First-principles data

With r2SCAN, we obtain for tetragonal BeCd3S4 (I-42m, #121) (remark: signs depend on the cell's orientation) a piezoelectric stress coefficient (e14) of -0.26 C/m² and a piezoelectric stress coefficient (e36) of -0.21 C/m².
Calculations on BaCuCoF6 (C2) with r2SCAN+U and HSE06 (remark: signs depend on the cell's orientation) yield a piezoelectric stress coefficient (e14) of -0.01 C/m², a piezoelectric stress coefficient (e16) of 0.24 C/m², a piezoelectric stress coefficient (e21) of 0.10 C/m², a piezoelectric stress coefficient (e22) of 0.48 C/m², a piezoelectric stress coefficient (e23) of 0.15 C/m² and a piezoelectric stress coefficient (e25) of 0.15 C/m².
Calculations on tetragonal PdB2O4 (I-42d, #122) with r2SCAN (remark: signs depend on the cell's orientation) yield a piezoelectric stress coefficient (e14) of 0.13 C/m² and a piezoelectric stress coefficient (e36) of 0.08 C/m².
With r2SCAN, we obtain for wurtzite-stannite SnZnCu2S4 (remark: signs depend on the cell's orientation) a piezoelectric stress coefficient (e15) of -0.10 C/m², a piezoelectric stress coefficient (e24) of -0.06 C/m², a piezoelectric stress coefficient (e31) of -0.15 C/m², a piezoelectric stress coefficient (e32) of -0.20 C/m² and a piezoelectric stress coefficient (e33) of 0.27 C/m².
With r2SCAN, we obtain for hexagonal Sn3Zn2O8 (P6_3mc, #186) (remark: signs depend on the cell's orientation) a piezoelectric stress coefficient (e15) of -0.15 C/m², a piezoelectric stress coefficient (e31) of -0.19 C/m² and a piezoelectric stress coefficient (e33) of -0.17 C/m².
With r2SCAN+rVV10 and r2SCAN, we obtain for monoclinic In3AsP2 (Cc, #9) (remark: signs depend on the cell's orientation) a piezoelectric stress coefficient (e31) of 0.00 C/m², a piezoelectric stress coefficient (e32) of 0.00 C/m², a piezoelectric stress coefficient (e33) of 0.00 C/m² and a piezoelectric stress coefficient (e35) of 0.00 C/m².
Calculations on monoclinic ordered Ga0.75Al0.25N (Pm, #6) with r2SCAN (remark: signs depend on the cell's orientation) yield a piezoelectric stress coefficient (e31) of 0.00 C/m², a piezoelectric stress coefficient (e32) of 0.02 C/m², a piezoelectric stress coefficient (e33) of -0.03 C/m² and a piezoelectric stress coefficient (e35) of -0.30 C/m².
Calculations on tetragonal ordered PtSe0.25S0.75 (P-4m2, #115) with r2SCAN (remark: signs depend on the cell's orientation) yield a piezoelectric stress coefficient (e15) of -0.07 C/m² and a piezoelectric stress coefficient (e31) of 0.02 C/m².
Calculations on monoclinic ordered Hf0.5Zr0.5S3 (Pm, #6) with r2SCAN+rVV10 and r2SCAN (remark: signs depend on the cell's orientation) yield a piezoelectric stress coefficient (e31) of 0.00 C/m², a piezoelectric stress coefficient (e32) of -0.01 C/m², a piezoelectric stress coefficient (e33) of 0.02 C/m² and a piezoelectric stress coefficient (e35) of 0.00 C/m².
With r2SCAN, we obtain for monoclinic ordered ZnGeAs1.5P0.5 (C2, #5) (remark: signs depend on the cell's orientation) a piezoelectric stress coefficient (e14) of -0.11 C/m², a piezoelectric stress coefficient (e16) of 0.11 C/m², a piezoelectric stress coefficient (e21) of 0.11 C/m², a piezoelectric stress coefficient (e22) of 0.02 C/m², a piezoelectric stress coefficient (e23) of -0.02 C/m² and a piezoelectric stress coefficient (e25) of -0.07 C/m².
With r2SCAN, we obtain for BaBeSiO4 (Cm) (remark: signs depend on the cell's orientation) a piezoelectric stress coefficient (e31) of 0.12 C/m², a piezoelectric stress coefficient (e32) of -0.10 C/m², a piezoelectric stress coefficient (e33) of 0.32 C/m² and a piezoelectric stress coefficient (e35) of -0.29 C/m².
Calculations on CaLa4Si3O13 (P63) with r2SCAN (remark: signs depend on the cell's orientation) yield a piezoelectric stress coefficient (e14) of -0.55 C/m², a piezoelectric stress coefficient (e15) of -0.09 C/m², a piezoelectric stress coefficient (e31) of -0.29 C/m² and a piezoelectric stress coefficient (e33) of -0.34 C/m².
With r2SCAN, we obtain for cubic ZnLi2Ge (F-43m, #216) (remark: signs depend on the cell's orientation) a piezoelectric stress coefficient (e14) of -0.91 C/m².
With r2SCAN+U and HSE06, we obtain for CaFeV(P2O7)2 (P1) (remark: signs depend on the cell's orientation) a piezoelectric stress coefficient (e11) of 0.02 C/m², a piezoelectric stress coefficient (e12) of -0.15 C/m², a piezoelectric stress coefficient (e13) of 0.21 C/m², a piezoelectric stress coefficient (e14) of -0.02 C/m², a piezoelectric stress coefficient (e15) of -0.14 C/m² and a piezoelectric stress coefficient (e16) of 0.15 C/m².
Calculations on rhombohedral MgS (R3m, #160) with r2SCAN (remark: signs depend on the cell's orientation) yield a piezoelectric stress coefficient (e15) of -0.18 C/m², a piezoelectric stress coefficient (e22) of -0.08 C/m², a piezoelectric stress coefficient (e31) of -0.20 C/m² and a piezoelectric stress coefficient (e33) of 0.43 C/m².
Calculations on monoclinic VBa2OF6 (Cc, #9) with r2SCAN+U and HSE06 (remark: signs depend on the cell's orientation) yield a piezoelectric stress coefficient (e11) of -0.05 C/m², a piezoelectric stress coefficient (e12) of -0.04 C/m², a piezoelectric stress coefficient (e13) of -0.41 C/m², a piezoelectric stress coefficient (e15) of 0.15 C/m², a piezoelectric stress coefficient (e24) of -0.07 C/m² and a piezoelectric stress coefficient (e26) of -0.03 C/m².
With r2SCAN+rVV10 and r2SCAN, we obtain for cubic AuSrBaP (F-43m, #216) (remark: signs depend on the cell's orientation) a piezoelectric stress coefficient (e14) of -0.18 C/m².
Calculations on orthorhombic SnAu2SrSe4 (I222, #23) with r2SCAN+rVV10 and r2SCAN (remark: signs depend on the cell's orientation) yield a piezoelectric stress coefficient (e14) of 0.40 C/m², a piezoelectric stress coefficient (e25) of 0.06 C/m² and a piezoelectric stress coefficient (e36) of 0.76 C/m².
Calculations on monoclinic Fe4YLa3O12 (Pm, #6) with r2SCAN+U and HSE06 (remark: signs depend on the cell's orientation) yield a piezoelectric stress coefficient (e11) of -0.43 C/m², a piezoelectric stress coefficient (e12) of -0.02 C/m², a piezoelectric stress coefficient (e13) of 0.20 C/m², a piezoelectric stress coefficient (e15) of 0.01 C/m², a piezoelectric stress coefficient (e24) of -0.19 C/m² and a piezoelectric stress coefficient (e26) of -0.20 C/m².
Calculations on monoclinic Ga5CuS8 (C2, #5) with r2SCAN (remark: signs depend on the cell's orientation) yield a piezoelectric stress coefficient (e34) of -0.07 C/m² and a piezoelectric stress coefficient (e36) of 0.03 C/m².
With r2SCAN, we obtain for trigonal ZnCuYP2 (P3m1, #156) (remark: signs depend on the cell's orientation) a piezoelectric stress coefficient (e15) of 0.42 C/m², a piezoelectric stress coefficient (e22) of -0.15 C/m², a piezoelectric stress coefficient (e31) of 0.00 C/m² and a piezoelectric stress coefficient (e33) of -0.05 C/m².
With r2SCAN+rVV10 and r2SCAN, we obtain for hexagonal CdTe (remark: signs depend on the cell's orientation) a piezoelectric stress coefficient (e15) of -0.08 C/m², a piezoelectric stress coefficient (e31) of -0.09 C/m² and a piezoelectric stress coefficient (e33) of 0.12 C/m².
With r2SCAN+rVV10 and r2SCAN, we obtain for AsS5F (P1) (remark: signs depend on the cell's orientation) a piezoelectric stress coefficient (e31) of 0.01 C/m², a piezoelectric stress coefficient (e32) of 0.03 C/m², a piezoelectric stress coefficient (e33) of -0.11 C/m², a piezoelectric stress coefficient (e34) of -0.01 C/m², a piezoelectric stress coefficient (e35) of -0.01 C/m² and a piezoelectric stress coefficient (e36) of -0.02 C/m².
With PBEsol, we obtain for orthorhombic NbGd3O7 (C222_1, #20) (remark: signs depend on the cell's orientation) a piezoelectric stress coefficient (e14) of -0.15 C/m², a piezoelectric stress coefficient (e25) of 0.07 C/m² and a piezoelectric stress coefficient (e36) of -0.57 C/m².